Simulation summary

- polar orthorhombic (Pca21) ZrO2 with Ce on 6.25% of the cation sites, (111) film at +3% biaxial strain, one quasi-random Zr30Ce2O64 cell, uniform polarization reversal with oxygen crossing the cation planes, through Pbcm: HSE06 on r2SCAN+rVV10 geometries computed band gap (at the transition state) 3.8 eV
- isolated Mn⁰–Rb⁰ atom pair, lowest electronic state found, relative to the separate atoms: scalar-relativistic r2SCAN (remark: not checked against measurements) interaction energy (2 Å apart) 2.963 eV, interaction energy (2.2 Å apart) 1.738 eV, interaction energy (2.4 Å apart) 1.013 eV, interaction energy (2.6 Å apart) 0.554 eV, interaction energy (2.8 Å apart) 0.272 eV, interaction energy (3 Å apart) 0.118 eV
- In2S3 monolayer (α-In2Se3 prototype), at -2% biaxial strain, in a form that is polar, but stacked as AbBaC, on the polar form's lattice: r2SCAN (remark: not checked against measurements) energy relative to the polar form 6.45 meV per 5-atom cell
- a-Al2O3 with a surface OH coverage of 7.2 per nm², reaction OH* + Hacac → acac* + H2O (Hacac = acetylacetone (enol)), 1.11 nm² cell: rev-vdW-DF2//r2SCAN+rVV10 (remark: not checked against measurements; one patch of a glass that a learned potential made; other bonds change too; the slab has a lower form) reaction energy (from the separated reactants to the adsorbed products) -0.91 eV, reaction energy (from the separated reactants to the separated products) -0.13 eV, desorption energy of the gaseous product 0.77 eV
- an isolated pair of neutral He and Nb atoms, lowest electronic state found, classical scattering by the repulsive part of the potential, by centre-of-mass energy: scalar-relativistic PBE0 (remark: not checked against measurements) momentum-transfer cross section (at 100 eV) 1.63 Å², momentum-transfer cross section (at 300 eV) 0.815 Å², momentum-transfer cross section (at 1000 eV) 0.320 Å², momentum-transfer cross section (at 3000 eV) 0.110 Å²
- Pb at the Σ5 (210)[001] symmetric tilt grain boundary in fcc Al, most stable site, one solute atom per 0.89 nm²: r2SCAN shortest Pb-Al distance from the solute 3.03 Å, Voronoi volume of the Pb solute 21.5 Å³
- reaction Ru(acac)3* → Ru(CH3C(O)CHC(CH2)O)(acac)2* + H* on Ru(0001) precovered with 12.6 Si per nm², 1.59 nm² cell, acac: acetylacetonate: RPBE//rev-vdW-DF2 (remark: the surface itself rearranges; an adsorbed state may be short-lived; the layer has a lower arrangement that the search missed; the barrier may be far too high, as the path may not begin at the reactant's lowest pose; the layer rearranges into a lower form than its reference; the search may have missed a lower arrangement of the layer; only an estimate, as no saddle converged; the reactant is unbound in this method, so this means little) activation barrier from the adsorbed reactant 1.54 eV
- amorphous InGaZnO4 (cooled at 3 K/ps), Zn atom (neighbours O at 1.86, 1.92, 2.06 and 2.08 Å; nearest metal Ga at 2.83 Å; 4.13 Å from the defect) at interstitial H (charge 0; as H on metal; nearest metals In at 2.0 Å, Ga at 2.1 Å, Ga at 2.7 Å, Ga at 2.7 Å and In at 2.8 Å): HSE06 on r2SCAN geometries (remark: a learned potential made the glass; the structure isn't a minimum in HSE06; the isotropic part lacks core polarization; this form is never the stable one in HSE06) isotropic ⁶⁷Zn hyperfine coupling -0.2 MHz, principal ⁶⁷Zn hyperfine value (smallest in size) -0.5 MHz, principal ⁶⁷Zn hyperfine value (middle in size) 1.2 MHz, principal ⁶⁷Zn hyperfine value (largest in size) -1.3 MHz
- polar Pca2₁ Hf0.5Zr0.5O2 containing Y on 6.25% of cation sites together with compensating O-site vacancies on 1.56% of O sites, (001) film at -2% biaxial strain, one quasi-random Hf15Zr15Y2O63 cell, uniform polarization reversal with the polar and spacer layers swapping roles: r2SCAN (remark: not checked against measurements) switching barrier 52.8 meV per formula unit, energy of the reversed state relative to the start, with the dopants left in place 23.1 meV per formula unit, spontaneous polarization (half the charge switched along c) 52.9 μC/cm²
- wurtzite CoO(0001) with 5.7 bridging OH per nm² (a model of cobalt's native oxide), reaction OH* + Hacac → acac* + H2O (Hacac = acetylacetone (enol)), 1.40 nm² cell, gas at 10 Pa: transition-state theory on HSE06-D3(BJ)//r2SCAN+rVV10 (remark: not checked against measurements) Arrhenius activation energy of desorption of the gaseous product (250 °C) 0.85 eV, log10 of the rate constant of desorption of the gaseous product in s⁻¹ (250 °C) 7.9
- amorphous oxide with a metal composition of In:Ga:Zn = 1:2:1, Ga atom (neighbours O at 1.84, 1.89, 1.94, 2.04 and 2.04 Å; nearest metal Zn at 2.83 Å; 4.02 Å from the defect) at an O vacancy holding one H (charge 0; as H on metal; the missing O was bonded to 2 Ga and 1 Zn; nearest metals Ga at 1.6 Å, Zn at 2.1 Å, Ga at 2.3 Å, Ga at 3.1 Å and Zn at 3.1 Å): HSE06 on r2SCAN geometries (remark: not checked against measurements; a learned potential made the glass; this method's Ga and In couplings were 30 to 70% too small in two measured radicals; the isotropic part lacks core polarization; this form is never the stable one in HSE06) isotropic ⁶⁹Ga hyperfine coupling 24.7 MHz, principal ⁶⁹Ga hyperfine value (smallest in size) 22.6 MHz, principal ⁶⁹Ga hyperfine value (middle in size) 23.1 MHz, principal ⁶⁹Ga hyperfine value (largest in size) 28.4 MHz
- an extra Li atom in amorphous Al2SiO5, charge +1, mean over cells: r2SCAN (remark: a learned potential made the glass) Bader charge of Li (at the transition state of migration) 0.91 e, net spin moment (at the transition state of migration) 0 μB, distance from Li to its nearest atom (at the transition state of migration) 1.84 Å, strain energy of the glass (at the transition state of migration) 0.96 eV
- gaseous SiClBr⁺, doublet, cation of: bromochlorosilylene: ωB97X-D3(BJ) Hirshfeld charge on the Si atom 0.64 e, Hirshfeld charge on the Cl atom 0.14 e, Hirshfeld charge on the Br atom 0.22 e, Hirshfeld spin population on the Si atom 0.65, Hirshfeld spin population on the Cl atom 0.15, Hirshfeld spin population on the Br atom 0.20
- gas-phase reaction [ScMe3]2 → 2 ScMe3: ωB97M(2)//PBE0-D3(BJ) (remark: not checked against measurements) dissociation enthalpy at 298 K 224.4 kJ/mol
- Ir(CH2CHCCH2)_ads on iridium (111): rev-vdW-DF2 net Bader charge on the adsorbate -0.07 e, work function change on adsorption (one adsorbate per 1.03 nm²) -0.94 eV, highest harmonic wavenumber of the adsorbate 3085 cm-1
- β-Ga2O3, C–H complex (C(O)–H(i)), charge 0, spin 1/2, on the O site with 3 Ga at a mean 1.91 Å, about Cs symmetry, nucleus: Ga with 4 O at 1.83 to 1.87 Å, 3.51 Å from the atom with the most spin, mean of 2 alike: r2SCAN on HSE06 geometries (remark: this charge is never the stable one) net spin on the atom (in its Voronoi cell) -0.001 electrons